First-principles data

crystal; space group; functional; polycrystalline shear modulus in the Voigt-Reuss-Hill approximation [GPa]; Young's modulus (Voigt–Reuss–Hill average) [GPa]
Fe2Pt2PdNi; Cm; EAM (force field); 53.50; 147.5
Y2AsPO8; I-42d; MACE-MPA-0 (machine-learned potential); 13.90; 39.15